Calculated properties

formula & symmetry & case & theory & remark & effective mass of electrons [m_0] & experimental value \\
\hline
Ba2PbTiO6 & Fm-3m & - & DFT (PBEsol) & - & 0.37 & - \\
HgSnS$_2$ & No. 160 & - & r²SCAN+rVV10 & - & 0.24 & - \\
TlAgTe & No. 62 & - & r2SCAN meta-GGA & - & 0.21 & - \\
ZB indium phosphide & - & +0.75% uniaxial strain along [110] & GLLB-SC & - & 0.08 & unstrained InP (zincblende, F-43m): electron mass 0.08 m_e (298 K) \\
CaRb$_2$H$_2$Cl$_2$ & No. 123 & on the lattice of K2CaH2Cl2 & WC & - & 0.86 & - \\
Zn$_2$Mg$_2$S$_3$Se & No. 156 & - & BLYP & - & 0.18 & - \\
alpha-silicon nitride & - & +1% biaxial strain in the (0001) plane, other dimensions held & DFT (PBE) & - & 0.58 & Si3N4 (amorphous): electron mass 0.5 m_e (film, approximate value) \\
Sn$_4$S$_7$Se & No. 160 & - & PBE+D3 & - & 0.43 & - \\
Ga$_2$SeS & No. 186 & -0.5% biaxial strain in the (0001) plane & PBE+D3(BJ) & doubtful & 0.16 & - \\
Cu$_2$ClI & No. 156 & - & revPBE+SOC & - & 0.22 & - \\
ScBSF$_4$ & No. 216 & - & DFT (PBEsol) & doubtful & 1.79 & - \\
BaRbI$_3$ & No. 62 & on the lattice of RbPbI3 & RPBE & - & 0.77 & - \\
magnesium silicon arsenide (MgSiAs$_2$) & No. 33 & - & r2SCAN meta-GGA & - & 0.40 & - \\
SnGeN$_2$ & No. 46 & - & PW91 & - & 0.27 & - \\
ScCa$_2$SbO$_6$ & No. 87 & - & DFT (PBEsol) & - & 0.61 & - \\
SnTiS$_4$ & No. 156 & - & PBE+D3(BJ) & - & 0.77 & - \\
Na3Li2F5 & R-3m & +4.5% uniaxial strain along [0001] & DFT (PBE) & - & 0.68 & - \\
HgMg$_2$O$_3$ & No. 71 & - & mBJ & - & 0.33 & - \\
cadmium metagermanate (CdGeO$_3$) & No. 167 & -2% biaxial strain in the (0001) plane & r2SCAN meta-GGA & - & 0.22 & - \\
Li$_5$Cl$_4$Br & No. 139 & at 8 GPa & DFT (PBEsol) & - & 0.41 & - \\
TiHfSn$_2$O$_6$ & No. 38 & on the lattice of Pb2HfTiO6 & r2SCAN meta-GGA & doubtful & 1.13 & - \\
SnGeS2 & Pmc21 & on the lattice of SnGeSe2 & MS2 & doubtful & 0.36 & - \\
Sr2ZrSnO6 & C2/m & - & DFT (PBE) & - & 0.49 & - \\
boron antimonide (BSb) & No. 216 & - & GLLB-SC & - & 0.34 & - \\